## InAl7As5Bi3 (R3m)
r2SCAN results
density: 5.051 g/cc
avg. NN distance r<sub>NN</sub>: 2.521 Å
unit-cell parameter a: 4.229 Å
c-axis length: 83.11 Å
average nearest-neighbor distance at the 4-coordinate Bi site: 2.692 Å

## Al2Ga2AsSb3 (Pmm2)
HSE06 results
calculated electronic band gap: 0.90 eV

## O<sub>2</sub>Ti<sub>3</sub>VZr<sub>2</sub> (Imm2)
r2SCAN results
wavenumber of the lowest-lying optical phonon at the Brillouin zone centre (negative if imaginary): 143.0 cm^-1

## Au<sub>4</sub>Ca<sub>2</sub>GaIn<sub>2</sub>Zn (C222)
HISS results
calculated electronic band gap: 0.00 eV